First-principles data

When the reaction O-H* + SiH4 → O-SiH3* + H2 (first ligand exchange) on hydroxylated m-HfO2(-111) slab carrying 2.3 terminal OH and 2.3 bridging OH groups per square nanometre (A_cell = 1.31 nm²) is calculated with r2SCAN+rVV10, the highest occupied level of the slab (before the step, relative to vacuum) is -7.02 eV, the lowest unoccupied level of the slab (before the step, relative to vacuum) is -2.18 eV, the highest occupied level of the slab (after the step, with any gaseous product gone, relative to vacuum) is -7.11 eV and the lowest unoccupied level of the slab (after the step, with any gaseous product gone, relative to vacuum) is -2.30 eV.